1. CH3 on Ru(0001) precovered with C(CH2)3 (trimethylenemethane) at 2.9 per nm², 1.02 nm² cell, tmm: trimethylenemethane: rev-vdW-DF2 net Bader charge on the adsorbate -0.32 e, work function change on adsorption 0.00 eV, highest harmonic wavenumber of the adsorbate 2844 cm-1